Calculated properties

Formula	Case	Functional	Ground-state Bader charge of Mo [e]	Final-state partial charge on Mo from Bader analysis, including the charge of the core hole [e]	CLS_max − CLS_min for Mo 3d5/2 over like atoms (initial state) [eV]
bare Mo(110)	surface Mo atom (bonded to 10 Mo, and to O of the adsorbate; level with the adsorbate-free surface's top heavy atom; one of 3 alike) beside intact adsorbed OH, coverage 0.89 per nm²	r2SCAN on r2SCAN+rVV10 geometries	0.15	-0.26	0.10